First-principles data

| crystal | case | theory | remark | BE(In 3d5/2) relative to E_vac of the surface prior to adsorption (single-line experimental calibration) [eV] |
|---|---|---|---|---|
| (111) facet of In2O3 in the bixbyite structure, hydroxylated to 3.4 bridging OH per nm² | surface In atom (bonded to 5 O; 1.4 Å below the adsorbate-free surface's top heavy atom) beside reacted HCl (split into Cl (on In) and H (on O)), coverage 0.56 × 10¹⁴ cm⁻² | r2SCAN ΔSCF on r2SCAN+rVV10 geometries | its lab check passed, but had no case like this; its calibration, in a metal, may not carry over; other products may be lower | 448.60 |